TiSiN2O (P21), +4.5% biaxial strain in the (001) plane, other dimensions held
functional: r2SCAN
average distance from each atom to its closest neighbor: 1.748 angstrom
minimum distance from Si to its nearest neighbors: 1.663 angstrom
maximum first-shell Si–neighbour separation r$_{max}$: 1.782 angstrom

CoNiSi2 (P21), +2% uniaxial strain along [001], other dimensions held
functional: PBE
average distance from each atom to its closest neighbor: 2.351 angstrom
minimum distance from Si to its nearest neighbors: 2.334 angstrom
maximum first-shell Si–neighbour separation r$_{max}$: 2.838 angstrom

BaCrO$_2$ (No. 123), lattice fixed to that of SrCrO$_2$
functional: PBE
average distance from each atom to its closest neighbor: 2.152 angstrom
average distance from the Ba site to its 8 nearest neighbors: 2.641 angstrom

cubic perovskite SrNbO$_3$ (No. 221), (001) biaxial strain, ε$_∥$ = -2.25%, ε$_⊥$ = 0
functional: PBE
average distance from each atom to its closest neighbor: 2.156 angstrom
minimum distance from Sr to its nearest neighbors: 2.803 angstrom
maximum first-shell Sr–neighbour separation r$_{max}$: 2.836 angstrom

BeLa$_2$Sb$_2$S (No. 187), lattice fixed to that of BeLa$_2$Sb$_2$Se
functional: r2SCAN
average distance from each atom to its closest neighbor: 2.737 angstrom
average distance from the S site to its 6 nearest neighbors: 3.300 angstrom

Ge5Si7 (P3m1), -1.5% biaxial strain in the (10-10) plane, other dimensions held
functional: PBE
average distance from each atom to its closest neighbor: 2.375 angstrom
minimum distance from Si to its nearest neighbors: 2.352 angstrom
maximum first-shell Si–neighbour separation r$_{max}$: 2.406 angstrom

lanthanum sesquioxide (No. 115), lattice fixed to that of Gd$_2$O$_3$
functional: PBEsol
average distance from each atom to its closest neighbor: 2.311 angstrom
average distance from the La site to its 6 nearest neighbors: 2.328 angstrom

Cd2SSe, sheet
functional: PBEsol
average distance from each atom to its closest neighbor: 2.671 angstrom
thickness between the outermost atoms: 3.138 angstrom
unit cell dimension a: 3.803 angstrom
average distance from the Cd site to its 3 nearest neighbors: 2.706 angstrom